DFT-r2SCAN gives CeYSc2O6 (Pmn21) an enthalpy of formation of -3.8 eV per atom.

DFT-r2SCAN gives trigonal Eu2LiN (P-3m1) an enthalpy of formation of -0.7 eV per atom.

HSE06+D3 gives monoclinic BiNaO2 (Pm) an enthalpy of formation of -1.3 eV per atom.

DFT-HSE06 gives rhombohedral SrAl2O7B2 (R32) an enthalpy of formation of -3.0 eV per atom.

DFT-HSE06 gives orthorhombic Mg2SrSi2O7 (Cmcm) an enthalpy of formation of -3.0 eV per atom.

r2SCAN+U predicts that monoclinic FeMnNa4O6 (C2) has an enthalpy of formation of -1.8 eV per atom.

r2SCAN+rVV10 predicts that monoclinic Sn2LaIBr6 (P21) has an enthalpy of formation of -1.3 eV per atom.

r2SCAN+U+rVV10 gives tetragonal VTl6I8 (I4/mmm) an enthalpy of formation of -0.6 eV per atom.

r2SCAN+rVV10 predicts that tetragonal NbAgK2S4 (I-4) has an enthalpy of formation of -1.1 eV per atom.

r2SCAN+rVV10 predicts that monoclinic CuSrSbOSe2 (P21/m) has an enthalpy of formation of -1.3 eV per atom.

DFT-r2SCAN predicts that rhombohedral Bi3Cd3La (R-3) has an enthalpy of formation of -0.4 eV per atom.

DFT-r2SCAN predicts that trigonal MgYNaF6 (P3) has an enthalpy of formation of -3.9 eV per atom.

DFT-r2SCAN gives orthorhombic PtFeMn2 (Immm) an enthalpy of formation of -0.3 eV per atom.

DFT-r2SCAN predicts that UPt2Al2 (Cmme) has an enthalpy of formation of -1.0 eV per atom.

r2SCAN+U predicts that orthorhombic GaMnBa2O5 (Imma) has an enthalpy of formation of -2.6 eV per atom.

DFT-r2SCAN predicts that orthorhombic Zn2Ag3Tm (C2221) has an enthalpy of formation of -0.3 eV per atom.